First-principles data

La2Th in I4/mmm
functional: r2SCAN
absorption of a small sphere in water (400 to 700 nm): 10 μm²/μm³
absorption of a small sphere in water (700 to 1350 nm): 2.6 μm²/μm³

TiTa$_{3}$Cr$_{8}$ in R3m
functional: r2SCAN
absorption of a small sphere in water (400 to 700 nm): 8.1 μm²/μm³
absorption of a small sphere in water (700 to 1350 nm): 2.3 μm²/μm³

HfZrN in P3m1
functional: r2SCAN
absorption of a small sphere in water (400 to 700 nm): 16 μm²/μm³
absorption of a small sphere in water (700 to 1350 nm): 6.7 μm²/μm³

Ca$_{2}$LaAu$_{2}$ in P2$_{1}$/m
functional: r2SCAN
absorption of a small sphere in water (400 to 700 nm): 37 μm²/μm³
absorption of a small sphere in water (700 to 1350 nm): 6.0 μm²/μm³

YIr$_{6}$Ge$_{3}$Si in P$\bar{6}$m2
functional: r2SCAN
absorption of a small sphere in water (400 to 700 nm): 11 μm²/μm³
absorption of a small sphere in water (700 to 1350 nm): 4.8 μm²/μm³

AgZn$_{2}$Ga in R3m
functional: r2SCAN
absorption of a small sphere in water (400 to 700 nm): 6.2 μm²/μm³
absorption of a small sphere in water (700 to 1350 nm): 2.0 μm²/μm³

Sc$_{2}$Ir$_{2}$Ga$_{3}$ in C2/m
functional: r2SCAN
absorption of a small sphere in water (400 to 700 nm): 15 μm²/μm³
absorption of a small sphere in water (700 to 1350 nm): 5.9 μm²/μm³

ZrAuZnGa in Pmmm
functional: r2SCAN
absorption of a small sphere in water (400 to 700 nm): 15 μm²/μm³
absorption of a small sphere in water (700 to 1350 nm): 7.0 μm²/μm³

CaAu$_{3}$Ga in Pa$\bar{3}$
functional: r2SCAN
absorption of a small sphere in water (400 to 700 nm): 20 μm²/μm³
absorption of a small sphere in water (700 to 1350 nm): 3.2 μm²/μm³

La$_{2}$Ru$_{3}$Ir in R$\bar{3}$m
functional: r2SCAN
absorption of a small sphere in water (400 to 700 nm): 13 μm²/μm³
absorption of a small sphere in water (700 to 1350 nm): 2.6 μm²/μm³

IrPd$_{2}$Al$_{2}$ in Cmmm
functional: r2SCAN
absorption of a small sphere in water (400 to 700 nm): 19 μm²/μm³
absorption of a small sphere in water (700 to 1350 nm): 7.0 μm²/μm³

Ca$_{3}$Cu$_{4}$Sn$_{4}$ in C2/m
functional: r2SCAN
absorption of a small sphere in water (400 to 700 nm): 22 μm²/μm³
absorption of a small sphere in water (700 to 1350 nm): 8.5 μm²/μm³

Ag$_{2}$Au$_{2}$Ge in C2/m
functional: r2SCAN
absorption of a small sphere in water (400 to 700 nm): 16 μm²/μm³
absorption of a small sphere in water (700 to 1350 nm): 3.6 μm²/μm³

YCu$_{6}$O$_{8}$ in Fm$\bar{3}$m
functional: r2SCAN
absorption of a small sphere in water (400 to 700 nm): 16 μm²/μm³
absorption of a small sphere in water (700 to 1350 nm): 10 μm²/μm³

NiSnBi in R$\bar{3}$m
functional: r²SCAN+rVV10
absorption of a small sphere in water (400 to 700 nm): 15 μm²/μm³
absorption of a small sphere in water (700 to 1350 nm): 4.9 μm²/μm³

La$_{2}$CuAu$_{3}$ in Pmm2
functional: r2SCAN
absorption of a small sphere in water (400 to 700 nm): 30 μm²/μm³
absorption of a small sphere in water (700 to 1350 nm): 4.2 μm²/μm³

Ta$_{2}$W$_{3}$Mo$_{2}$ in R$\bar{3}$m
functional: r2SCAN
absorption of a small sphere in water (400 to 700 nm): 11 μm²/μm³
absorption of a small sphere in water (700 to 1350 nm): 4.0 μm²/μm³

SrMgAu11 in C2/m
functional: r2SCAN
absorption of a small sphere in water (400 to 700 nm): 27 μm²/μm³
absorption of a small sphere in water (700 to 1350 nm): 3.3 μm²/μm³

Y$_{2}$PdGe$_{6}$ in Amm2
functional: r2SCAN
absorption of a small sphere in water (400 to 700 nm): 14 μm²/μm³
absorption of a small sphere in water (700 to 1350 nm): 3.9 μm²/μm³

Pd$_{4}$Ag$_{4}$Au in I4/mmm
functional: r2SCAN
absorption of a small sphere in water (400 to 700 nm): 21 μm²/μm³
absorption of a small sphere in water (700 to 1350 nm): 5.9 μm²/μm³

Sr$_{2}$Ni$_{4}$Ga$_{3}$Sn in P$\bar{4}$m2
functional: r2SCAN
absorption of a small sphere in water (400 to 700 nm): 27 μm²/μm³
absorption of a small sphere in water (700 to 1350 nm): 5.0 μm²/μm³

BaNiGa in P213
functional: r2SCAN
absorption of a small sphere in water (400 to 700 nm): 21 μm²/μm³
absorption of a small sphere in water (700 to 1350 nm): 5.5 μm²/μm³

TaO$_{2}$ in I4$_{1}$/amd
functional: r2SCAN
absorption of a small sphere in water (400 to 700 nm): 49 μm²/μm³
absorption of a small sphere in water (700 to 1350 nm): 1.8 μm²/μm³

PtZnSi in Pnma
functional: r2SCAN
absorption of a small sphere in water (400 to 700 nm): 17 μm²/μm³
absorption of a small sphere in water (700 to 1350 nm): 4.4 μm²/μm³

A15 V3Pt in Pm-3n
functional: r2SCAN
absorption of a small sphere in water (400 to 700 nm): 11 μm²/μm³
absorption of a small sphere in water (700 to 1350 nm): 2.6 μm²/μm³

SrLa$_{2}$In$_{6}$ in P6/mmm
functional: r2SCAN
absorption of a small sphere in water (400 to 700 nm): 18 μm²/μm³
absorption of a small sphere in water (700 to 1350 nm): 4.8 μm²/μm³

AcRu$_{2}$B$_{2}$ in Fddd
functional: r2SCAN
absorption of a small sphere in water (400 to 700 nm): 13 μm²/μm³
absorption of a small sphere in water (700 to 1350 nm): 5.4 μm²/μm³

Mg$_{2}$Zn$_{3}$Sn in P6$_{3}$/mmc
functional: r2SCAN
absorption of a small sphere in water (400 to 700 nm): 7.9 μm²/μm³
absorption of a small sphere in water (700 to 1350 nm): 3.1 μm²/μm³

CaYPd in I4mm
functional: r2SCAN
absorption of a small sphere in water (400 to 700 nm): 39 μm²/μm³
absorption of a small sphere in water (700 to 1350 nm): 6.3 μm²/μm³

Ag3TiTe4 in P-43m
functional: r²SCAN+rVV10
absorption of a small sphere in water (400 to 700 nm): 10 μm²/μm³
absorption of a small sphere in water (700 to 1350 nm): 5.1 μm²/μm³

La3Ni4Al4 in I-43m
functional: r2SCAN
absorption of a small sphere in water (400 to 700 nm): 15 μm²/μm³
absorption of a small sphere in water (700 to 1350 nm): 4.3 μm²/μm³

TbZnSn in P6$_{3}$/mmc
functional: r2SCAN
absorption of a small sphere in water (400 to 700 nm): 12 μm²/μm³
absorption of a small sphere in water (700 to 1350 nm): 2.9 μm²/μm³